Simulation summary

HSE gives KBr2(010) surface (C2/m) (4.9 Å film) a calculated band gap of 3.5 eV.
GGA-PBEsol gives Mn3Cr7FeSi5 (R3m) (remark: doubtful) a calculated band gap of 0.0 eV.